DFT results

r²SCAN predicts that Si2V [P6222, no. 180] (C40-type, [2-1-10] tensile loading, transverse and shear stresses relaxed) (remark: run without spin, though a magnetic state lies lower at the highest stress) has a separation of the neighboring silicon atoms pulled apart most under tensile loading to 12.5% strain of 2.956 Å, a separation of the neighboring silicon atoms pulled apart most under tensile loading to 15% strain of 3.027 Å, a separation of the neighboring silicon atoms pulled apart most under tensile loading to 17.5% strain of 3.102 Å, a separation of the neighboring silicon atoms pulled apart most under tensile loading to 20% strain of 3.177 Å and a separation of the neighboring silicon atoms pulled apart most under tensile loading to 22.5% strain of 3.264 Å.